{"compound": "Ru4IrRh3Co6", "space_group": "Pm", "method": "DFT-PBEsol", "net magnetization [μ_B/atom]": 0.78}
{"compound": "Mn2AlZn", "space_group": "P4/mmm", "method": "LAK", "net magnetization [μ_B/atom]": 1.88}
{"compound": "Ba2LaIrO6", "space_group": "C2/m", "system": "+1% (001) biaxial strain, out-of-plane dimension fixed", "method": "DFT-PBEsol", "net magnetization [μ_B/atom]": 0.20}
{"compound": "Hf2Mn2N", "space_group": "Cmmm", "method": "DFT-PBEsol", "net magnetization [μ_B/atom]": 0.64}
{"compound": "Nb3Co3Pt2", "space_group": "Pmm2", "system": "lattice fixed to that of Mo3Co3Pt2", "method": "DFT-r2SCAN", "net magnetization [μ_B/atom]": 0.62}
{"compound": "Fe2PdMn6", "space_group": "C2/m", "method": "optB88-vdW", "remark": "not the ground state; doubtful", "net magnetization [μ_B/atom]": 0.18}
{"compound": "Na3FeO4 (sodium ferrate(V))", "space_group": "I4/mmm", "method": "DFT-HSE06", "remark": "not the ground state", "net magnetization [μ_B/atom]": 0.62}
{"compound": "Mn2Ir3Ge", "space_group": "P63/mmc", "method": "HSE12s", "remark": "not the ground state", "net magnetization [μ_B/atom]": 1.40}
{"compound": "Mn8Co10NiPd", "space_group": "I4/mmm", "method": "DFT-r2SCAN", "net magnetization [μ_B/atom]": 1.88}
{"compound": "TiTe3 (titanium tritelluride)", "space_group": "P4/mmm", "system": "-2% equibiaxial strain in (110)", "method": "DFT-r2SCAN", "net magnetization [μ_B/atom]": 0.52}
{"compound": "Gd2MoO2", "space_group": "I4/mmm", "system": "-1% [001] uniaxial strain", "method": "DFT-r2SCAN", "net magnetization [μ_B/atom]": 3.60}
{"compound": "Mn6S4SeTe", "space_group": "Cm", "system": "+1% uniaxial strain along [001]", "method": "DFT-PBEsol", "remark": "not the ground state", "net magnetization [μ_B/atom]": 2.31}
{"compound": "MnPt6In", "space_group": "P4/mmm", "system": "+5.4% shear strain between [110] and [001]", "method": "DFT-r2SCAN", "net magnetization [μ_B/atom]": 0.56}
{"compound": "Mn3Fe3Co2Ni4", "space_group": "P2/m", "system": "lattice fixed to that of Mn3Fe3Pt2Ni4", "method": "DFT-r2SCAN", "net magnetization [μ_B/atom]": 2.18}
{"compound": "V2ZrPd4Ge2Si2", "space_group": "Immm", "method": "DFT-PBEsol", "net magnetization [μ_B/atom]": 0.24}
{"compound": "Sc2MnZn", "space_group": "Cmmm", "system": "parallel spins", "method": "PBEsol+SOC", "net magnetization [μ_B/atom]": 0.39}
{"compound": "Co5BiO8", "space_group": "R-3m", "method": "DFT-r2SCAN", "net magnetization [μ_B/atom]": 0.14}
{"compound": "CaYCo", "space_group": "Cmcm", "system": "ferromagnetic (001) planes stacked antiferromagnetically", "method": "DFT-r2SCAN", "net magnetization [μ_B/atom]": 0.00}
{"compound": "CoOF (cobalt oxyfluoride)", "space_group": "P41212", "system": "++−− spin pattern", "method": "DFT-HSE06", "net magnetization [μ_B/atom]": 0.00}
{"compound": "Zn3InFeO6", "space_group": "R3m", "method": "DFT (LDA)", "net magnetization [μ_B/atom]": 0.24}
{"compound": "CeAu4ZnGa", "space_group": "P42/mmc", "method": "DFT-r2SCAN", "net magnetization [μ_B/atom]": 0.14}
{"compound": "Fe4CoNi15", "space_group": "P4/mmm", "system": "-3% [110] uniaxial strain", "method": "DFT-PBEsol", "remark": "doubtful", "net magnetization [μ_B/atom]": 1.12}
{"compound": "MnCoBi3", "space_group": "Cmmm", "system": "+3.6% shear, axes [001] and [010]", "method": "SOGGA11", "net magnetization [μ_B/atom]": 0.77}
{"compound": "RbCuInF6", "space_group": "P-31m", "method": "HLE17", "net magnetization [μ_B/atom]": 0.12}
{"compound": "CoCuBi", "space_group": "F-43m", "method": "DFT-PBEsol", "net magnetization [μ_B/atom]": 0.26}
{"compound": "RhCoRu2Ni2", "space_group": "Cm", "system": "at 4 gigapascals", "method": "MS-PBEl", "net magnetization [μ_B/atom]": 0.46}
{"compound": "TlRuCrO6", "space_group": "P312", "method": "DFT-r2SCAN", "remark": "doubtful: the cells may be in different spin or electronic states, so their differences needn't come from the stated change", "net magnetization [μ_B/atom]": 0.54}
{"compound": "MnPt2Sb", "space_group": "I4/mmm", "system": "lattice fixed to that of MnRh2Sb", "method": "DFT-PBEsol", "net magnetization [μ_B/atom]": 0.99}
{"compound": "Ir2CoPtSi2", "space_group": "P3m1", "method": "DFT-HSE06", "net magnetization [μ_B/atom]": 0.33}
{"compound": "WIrCoCu", "space_group": "F-43m", "system": "at 6 gigapascals", "method": "DFT-r2SCAN", "net magnetization [μ_B/atom]": 0.30}
{"compound": "ReCl6 (rhenium hexachloride)", "space_group": "P-31m", "system": "-2% equibiaxial strain in (0001)", "method": "DFT (LDA)", "net magnetization [μ_B/atom]": 0.00}
{"compound": "Pt2Fe5Pd", "space_group": "Imm2", "method": "DFT-r2SCAN", "net magnetization [μ_B/atom]": 1.94}